compound & case & theory & remark & activation barrier relative to the adsorbed state [eV] & transition-state energy relative to the separated reactants [eV] & reverse activation energy [eV] \\
\hline
bare Ge(100), with buckled dimers (p(2×2)) & reaction HfCl4 → HfCl3* + Cl* (dissociative adsorption), 1.28 nm² cell & rev-vdW-DF2//r2SCAN+rVV10 & r2SCAN+rVV10 missed its lab check on barriers & 0.20 & -0.64 & 0.02 \\